Computed values

crystal; symmetry; system; functional; result
MgCdZn4S6; R3m; -; DD-PBE0; "computed widest band gap in the vicinity of the Fermi level 3.075 eV; computed energy separation between the highest filled and lowest empty states 3.075 eV"
CsRbPdS2; Imm2; (100) surface, 11.0 Å film; HSE03; ionization potential (IP) 2.52 eV
Sn3Ge2; Cm; V_Sn^{0} center (site 2 of 6), 30-atom host supercell; r2SCAN+SOC; density of states within about 0.4 eV of the Fermi energy 0.265 states/eV per atom
CdGaSbTe; R3m; -; evGW0@r2SCAN; "computed widest band gap in the vicinity of the Fermi level 0.585 eV; computed energy separation between the highest filled and lowest empty states 0.585 eV"
CaAu2Si2; -; (100)-oriented slab, film thickness ~11 Å; HSE06; computed band gap 0.00 eV
NaAg2TlSe2; P-3m1; (11-20) face, film 11.1 angstroms in thickness; r2SCAN; surface energy γ 0.36 J/m^2
CdZn4S2Te3; R3m; -; LDA; computed smallest direct gap 0.230 eV
chalcopyrite silver indium disulfide; -; Bi_S center, 1 out of 16; r2SCAN; "net magnetic moment of the simulation cell (spin only) 1 μ_B; maximum atom-resolved spin moment 0.314 μ_B"